Computed values

compound & system & theory & remark & electron Schottky barrier height with polarization pointing away from the interface [eV] & electron Schottky barrier height with polarization pointing toward the interface [eV] & hole barrier Φ$_h$ at the interface with negative bound polarization charge [eV] & Schottky barrier for holes Φ$_{Bp}$ (P toward the contact) [eV] \\
\hline
short-circuited TiN(111)/wz-Al$_{0.67}$Sc$_{0.33}$N(0001)/TiN(111) heterostructure with each electrode terminated by its Ti plane & 8 cation planes, ordered alloy, zigzag minority-cation chains, rock-salt TiN matched to film, abrupt, single domain, Mo-for-metal swap in the first electrode plane at the top interface, polarized toward the top interface & HSE06 band edges on the r2SCAN+rVV10 line-up & this method missed its lab check; the electrode is strained by up to 5.6% & 1.02 & 2.03 & 3.27 & 2.25 \\
wurtzite Al$_{0.86}$Sc$_{0.14}$N(0001) thin-film capacitor with its top and bottom Al(111) electrodes shorted together & t$_{FE}$ = 8 cation layers, ordered alloy (minority-cation zigzag chains), Al (fcc) strained to the FE, abrupt interfaces, single domain & PBEsol on r2SCAN+rVV10 geometries & the same calculation in HSE06 missed its lab check; an electrode reconstructed & 1.07 & 1.29 & 2.36 & 2.14 \\